Computed values

* hydroxyl-terminated α-Al2O3(1-102) (4.1 terminal + 4.1 bridging OH per nm²), ordered monolayer of the aminosilane C22H49NSi (O-H* + R-SiMe2(NMe2) → O-SiMe2R* + HNMe2, R = octadecyl), packing density 2.74 molecules/nm², 2 per supercell: BEEF-vdW on rev-vdW-DF2 geometries (remark: not checked against measurements) average reaction energy per adsorbate (uncoated surface and gas as reference, negative = favourable) -1.88 eV